DFT results

Mg<sub>3</sub>Pt<sub>3</sub>Al<sub>2</sub> (P6<sub>3</sub>/mcm, hexagonal), Cd<sub>Al</sub>, on 1 of 8 sublattice sites
functional: DFT-PBEsol
electronic density of states near the Fermi level (within about 0.4 eV): 0.384 states/eV per atom

CaSiN<sub>2</sub> (I-42d, tetragonal), (110) facet, t<sub>film</sub> = 5.5 Å
functional: DFT-r2SCAN
ionization energy: 4.3 eV

LaPtAs (P6<sub>3</sub>/mmc, hexagonal), Vac<sub>Pt</sub><sup>0</sup>, 24-atom simulation cell
functional: DFT-HSE06
electronic density of states near the Fermi level (within about 0.4 eV): 0.241 states/eV per atom

CrRh<sub>2</sub>Te<sub>4</sub> (C2/m, monoclinic), (001) facet, t<sub>film</sub> = 5.9 Å
functional: HISS
remark: doubtful: it includes the strain energy of another functional's geometry
specific surface energy: 1.3 J m⁻²

Sc5Rh2Au (Fmmm), neutral Sc vacancy (9-fold site), 32-atom cell
functional: DFT-r2SCAN
mean outward relaxation of the nearest neighbours around the defect: -0.097 Å
maximum host-atom displacement Δr<sub>max</sub>: 0.569 Å

Ba5Nb4O15 (P-3m1), Pd substituting for Nb (3-fold site), 1 in 4
functional: TASK
computed maximum gap around the Fermi energy: 1.566 eV
computed HOMO-LUMO gap: 0.000 eV
experimental value: undoped Ba5Nb4O15 (layered perovskite, P-3m1): band gap = 3.85 eV

Ni<sub>2</sub>AuInSb (P3m1, trigonal), (11-20) facet, t<sub>film</sub> = 8.5 Å
functional: r2SCAN-L
electronic density of states near the Fermi level (within about 0.2 eV): 0.552 states/eV per atom

spinel CuCr<sub>2</sub>S<sub>4</sub>, Al<sub>Cu</sub>, on 1 of 4 sublattice sites
functional: DFT-PBEsol
electronic density of states near the Fermi level (within about 0.4 eV): 0.309 states/eV per atom
degree of spin polarisation around E<sub>F</sub>: 82.02 %
total magnetic moment per cell: 21.98 Bohr magnetons
maximum spin magnetic moment on a single atom: 2.750 Bohr magnetons

Cu<sub>6</sub>Zn (R-3, rhombohedral), Li<sub>Zn</sub>, on 1 of 4 sublattice sites
functional: BEEF-vdW
electronic density of states near the Fermi level (within about 0.4 eV): 0.293 states/eV per atom

LaIr<sub>2</sub>B<sub>2</sub>N (I4/mmm, tetragonal), Pb<sub>Ir</sub>, on 1 of 10 sublattice sites
functional: rev-vdW-DF2
electronic density of states near the Fermi level (within about 0.4 eV): 0.304 states/eV per atom

Cu<sub>2</sub>CoBr<sub>4</sub> (I-42m, tetragonal)
functional: MACE-MPA-0 (machine-learned potential)
single-crystal elastic constant C44: 13.15 GPa
polycrystalline Poisson's ratio ν (Hill average): 0.281
aggregate compressional wave velocity V<sub>P</sub>: 2.562 km s⁻¹
transverse wave speed c<sub>T</sub> in a polycrystalline solid: 1.415 km s⁻¹
θ<sub>D</sub>^el: 157.7 K

MnRh<sub>3</sub>Pt (P2<sub>1</sub>/m, monoclinic), (010) facet, t<sub>film</sub> = 3.8 Å
functional: DFT-r2SCAN
remark: not the ground state; doubtful
WF: 4.8 eV

Ti<sub>3</sub>Ru<sub>3</sub>Ni<sub>2</sub>Al<sub>2</sub> (Amm2, orthorhombic)
functional: PET-OMat-S (machine-learned potential)
E<sub>form</sub>: -0.7 eV per atom

ordered In<sub>0.75</sub>Ga<sub>0.25</sub>Te<sub>0.5</sub>Se<sub>0.5</sub> (P3m1, trigonal), Ga<sub>Te</sub><sup>0</sup> (site 2 of 4), vs. pure elements, 48 atoms/cell
functional: rVV10
formation energy E<sub>f</sub>: 1.7 eV

Nb<sub>3</sub>MnS<sub>6</sub> (P6<sub>3</sub>22, hexagonal), Cu<sub>Mn</sub>, on 1 of 4 sublattice sites
functional: PBEsol+DMFT
maximum PM-phase persistent d-shell moment: 4.274 Bohr magnetons
largest unscreened (instantaneous) d-shell local moment: 4.340 Bohr magnetons

Hf<sub>2</sub>ZnIn (P4/mmm, tetragonal), (110) facet, t<sub>film</sub> = 10.7 Å
functional: DFT-r2SCAN
electronic density of states near the Fermi level (within about 0.2 eV): 0.945 states/eV per atom

Sc<sub>3</sub>CoAu<sub>2</sub> (P4/mmm, tetragonal)
functional: PBEsol+DMFT
maximum PM-phase persistent d-shell moment: 0.332 Bohr magnetons
largest unscreened (instantaneous) d-shell local moment: 1.457 Bohr magnetons

ordered Hf<sub>0.5</sub>Ti<sub>2.5</sub>N<sub>2</sub> (P-1, triclinic), S<sub>N</sub> (next to 1 Hf and 5 Ti), on 1 of 12 sublattice sites
functional: DFT-r2SCAN
cell length a: 3.081 Å
unit cell dimension b: 6.082 Å
lattice parameter c: 6.866 Å
⟨d<sub>NN</sub>⟩ (dopant site, 6-fold coordination): 2.321 Å
change in average atomic volume: 3.076 %

WMo3S6Te2 (Pm), Fe substituting for Mo (site 1 of 3), 1 in 6
functional: r2SCAN+rVV10
total magnetic moment per cell: 2 Bohr magnetons
maximum spin magnetic moment on a single atom: 2.576 Bohr magnetons

SrGeSe<sub>3</sub> (C2/m, monoclinic), (001) facet, t<sub>film</sub> = 18.8 Å
functional: MS-B86bl
remark: doubtful: it includes the strain energy of another functional's geometry
specific surface energy: 0.1 J m⁻²

Sn2Ge3C (Cm), neutral Ge vacancy (next to 1 C), 30-atom cell
functional: r2SCAN+rVV10
remark: doubtful: the average over energy may be far from the value at the Fermi level itself, and can even change the other way
electronic density of states near the Fermi level (within about 0.4 eV): 0.201 states/eV per atom

TaRu2Pt (P4/mmm), neutral C interstitial, 32-atom cell
functional: r2SCAN+SOC
electronic density of states near the Fermi level (within about 0.4 eV): 0.528 states/eV per atom

CuCo<sub>2</sub>Ge<sub>2</sub> (P2/c, monoclinic), In<sub>Ge</sub> (9-fold site), on 1 of 12 sublattice sites
functional: DFT-PBEsol
remark: doubtful: it relaxed to a cell whose proportions differ from the given one's by over 8%
energy of substitution: 0.7 eV

La<sub>4</sub>N<sub>2</sub>SSe<sub>2</sub> (C2/m, monoclinic)
functional: DFT-PBEsol
transverse wave speed c<sub>T</sub> in a polycrystalline solid: 2.186 km s⁻¹
θ<sub>D</sub>^el: 253.7 K

ScHf2Ga9 (P4/mmm)
functional: DFT-HSE06
electronic density of states near the Fermi level (within about 0.4 eV): 0.288 states/eV per atom

Ni<sub>6</sub>AlCu (C2/m, monoclinic)
functional: DFT-r2SCAN
electronic density of states near the Fermi level (within about 0.4 eV): 0.879 states/eV per atom
degree of spin polarisation around E<sub>F</sub>: -60.14 %
maximum spin magnetic moment on a single atom: 0.658 Bohr magnetons

Sc<sub>2</sub>S<sub>3</sub> (P-3m1, trigonal)
functional: rev-vdW-DF2
directionally averaged hole effective mass (harmonic mean): 0.838 m0

Ba<sub>3</sub>Cu<sub>4</sub>P<sub>4</sub> (P-3m1, trigonal), P<sub>i</sub><sup>0</sup>, 33-atom simulation cell
functional: r2SCAN+SOC
electronic density of states near the Fermi level (within about 0.4 eV): 0.279 states/eV per atom

Li<sub>4</sub>Sr<sub>3</sub>Ge<sub>2</sub>N<sub>6</sub> (C2/m, monoclinic), Vac<sub>N</sub><sup>0</sup> (4-fold site), 45-atom simulation cell
functional: DFT-r2SCAN
remark: doubtful: the result may have an error that comes from the set-up or the analysis
maximum spin magnetic moment on a single atom: 0.062 Bohr magnetons

FeCoP<sub>4</sub> (P2/m, monoclinic)
functional: WC
electronic density of states near the Fermi level (within about 0.4 eV): 0.346 states/eV per atom
degree of spin polarisation around E<sub>F</sub>: 13.31 %
maximum spin magnetic moment on a single atom: 0.178 Bohr magnetons

Co<sub>3</sub>Ni<sub>2</sub>Cu<sub>5</sub> (P3m1, trigonal)
functional: PBEsol+DMFT
maximum PM-phase persistent d-shell moment: 0.944 Bohr magnetons
largest unscreened (instantaneous) d-shell local moment: 1.650 Bohr magnetons

TiCu4 (I4/m), (100) surface, 5.8 Å film
functional: DFT-r2SCAN
specific surface energy: 2.3 J m⁻²